Simulation summary

aqueous [Ge(C6H4NO2)(OH)5]²⁻, octahedral, singlet, ligand bound by 1 carboxyl O; ligand, in any protonation state: picolinate by ωB97M-V/SMD//B3LYP-D4 with no outer waters → HOMO energy -9.551 eV, LUMO energy (may be a diffuse state) 0.762 eV, continuum solvation energy -890.3 kJ/mol, dipole moment (about the center of mass) 19.03 D
[Hg(SO4)(OH)(H2O)2]⁻ in aqueous solution, distorted seesaw, singlet, ligand bound by 1 sulfuryl O; ligand, in any protonation state: sulfate by ωB97M-V/SMD//B3LYP-D4 with no outer waters → HOMO energy -10.054 eV, LUMO energy (may be a diffuse state) 0.231 eV, continuum solvation energy -309.2 kJ/mol, dipole moment (about the center of mass) 12.07 D
[Sr(C6H5O7)(OH)(H2O)4]²⁻ anion in water, distorted square antiprismatic, singlet, ligand bound by 1 alcohol OH and 2 carboxyl O, protonated at coordinated alcohol O; ligand, in any protonation state: citrate by ωB97M-V/SMD//B3LYP-D4 with no outer waters → HOMO energy -9.372 eV, LUMO energy (may be a diffuse state) 0.603 eV, continuum solvation energy -816.1 kJ/mol, dipole moment (about the center of mass) 19.22 D
[WO2(C2HO4)(C2O4)(H2O)]⁻ in aqueous solution, distorted octahedral, singlet, ligand bound by 3 carboxyl O, protonated at carboxyl O; ligand, in any protonation state: oxalate by ωB97M-V/SMD//B3LYP-D4 with no outer waters → HOMO energy -10.355 eV, LUMO energy (may be a diffuse state) -0.151 eV, continuum solvation energy -254.3 kJ/mol, dipole moment (about the center of mass) 11.20 D
[Fe(C6H4O2)3]3− in water, octahedral, sextet, ligand bound by 6 phenolic O; ligand, in any protonation state: catecholate by ωB97M-V/SMD//B3LYP-D4 with no outer waters → HOMO energy -6.777 eV, LUMO energy (may be a diffuse state) 0.576 eV, continuum solvation energy -1427.8 kJ/mol, dipole moment (about the center of mass) 0.10 D
uncharged aqueous species [Sb(H2PO4)2(OH)(H2O)], seesaw, singlet, ligand bound by 2 phosphoryl O, protonated at phosphoryl O ×4; ligand, in any protonation state: phosphate by ωB97M-V/SMD//B3LYP-D4 with no outer waters → HOMO energy -10.649 eV, LUMO energy (may be a diffuse state) 0.463 eV, continuum solvation energy -273.3 kJ/mol, dipole moment 25.66 D
aqueous [Sr(NH2OH)(OH)(H2O)6]⁺, dodecahedral, singlet, ligand bound by 1 amine N, protonated at O on N; ligand, in any protonation state: hydroxylamine by ωB97M-V/SMD//B3LYP-D4 with no outer waters → HOMO energy -9.437 eV, LUMO energy (may be a diffuse state) 0.335 eV, continuum solvation energy -384.6 kJ/mol, dipole moment (about the center of mass) 16.50 D
aqueous [Ir(C2H3N3)(OH)(H2O)4]²⁺, octahedral, singlet, ligand bound by 1 ring N, protonated at ring N; ligand, in any protonation state: 1,2,4-triazole by ωB97M-V/SMD//B3LYP-D4 with no outer waters → HOMO energy -9.259 eV, LUMO energy (may be a diffuse state) 0.404 eV, continuum solvation energy -859.3 kJ/mol, dipole moment (about the center of mass) 5.30 D
aqueous [Ba(C6H5O2)(H2O)8]⁺, capped square antiprismatic, singlet, ligand bound by 1 phenolic O, protonated at phenolic O; ligand, in any protonation state: catecholate by ωB97M-V/SMD//B3LYP-D4 with no outer waters → HOMO energy -7.488 eV, LUMO energy (may be a diffuse state) 0.286 eV, continuum solvation energy -362.3 kJ/mol, dipole moment (about the center of mass) 16.95 D
monocation [Au(C2H4NO2)2]⁺ in water solution, square planar, singlet, ligand bound by 2 amine N and 2 carboxyl O; ligand, in any protonation state: glycinate by ωB97M-V/SMD//B3LYP-D4 with no outer waters → HOMO energy -10.879 eV, LUMO energy (may be a diffuse state) -1.447 eV, continuum solvation energy -393.2 kJ/mol, dipole moment (about the center of mass) 0.01 D
monocation [FeI(H2O)5]⁺ in water solution, octahedral, quintet by ωB97M-V/SMD//B3LYP-D4 with no outer waters → HOMO energy -8.401 eV, LUMO energy (may be a diffuse state) 0.402 eV, continuum solvation energy -367.5 kJ/mol, dipole moment (about the center of mass) 18.01 D
triply charged cation [Ga(C2H8N2)3]³⁺ in water, octahedral, singlet, ligand bound by 6 amine N; ligand, in any protonation state: ethylenediamine by ωB97M-V/SMD//B3LYP-D4 with no outer waters → HOMO energy -10.837 eV, LUMO energy (may be a diffuse state) 0.535 eV, continuum solvation energy -1667.5 kJ/mol, dipole moment (about the center of mass) 0.04 D
[Sr(C4H4O6)(OH)(H2O)5]⁻ in aqueous solution, distorted pentagonal bipyramidal, singlet, ligand bound by 1 carboxyl O, protonated at alcohol O ×2; ligand, in any protonation state: L-tartrate by ωB97M-V/SMD//B3LYP-D4 with no outer waters → HOMO energy -9.692 eV, LUMO energy (may be a diffuse state) 0.476 eV, continuum solvation energy -482.0 kJ/mol, dipole moment (about the center of mass) 31.89 D
triply charged cation [Co(C2H8N2)2(H2O)2]³⁺ in water, octahedral, singlet, ligand bound by 4 amine N; ligand, in any protonation state: ethylenediamine by ωB97M-V/SMD//B3LYP-D4 with no outer waters → HOMO energy -11.676 eV, LUMO energy (may be a diffuse state) -0.342 eV, continuum solvation energy -1789.0 kJ/mol, dipole moment (about the center of mass) 3.91 D
[Ga(C6H4O2)3]3− in water, octahedral, singlet, ligand bound by 6 phenolic O; ligand, in any protonation state: catecholate by ωB97M-V/SMD//B3LYP-D4 with no outer waters → HOMO energy -6.966 eV, LUMO energy (may be a diffuse state) 0.976 eV, continuum solvation energy -1438.6 kJ/mol, dipole moment (about the center of mass) 0.16 D
aqueous [Pb(C2H7NO)(OH)]⁺, distorted trigonal pyramidal, singlet, ligand bound by 1 alcohol OH and 1 amine N, protonated at coordinated alcohol O; ligand, in any protonation state: ethanolamine by ωB97M-V/SMD//B3LYP-D4 with no outer waters → HOMO energy -9.938 eV, LUMO energy (may be a diffuse state) 0.557 eV, continuum solvation energy -345.4 kJ/mol, dipole moment (about the center of mass) 10.10 D
aqueous [NiI2(H2O)4], octahedral, triplet by ωB97M-V/SMD//B3LYP-D4 with no outer waters → HOMO energy -8.664 eV, LUMO energy (may be a diffuse state) 0.037 eV, continuum solvation energy -111.9 kJ/mol, dipole moment 0.05 D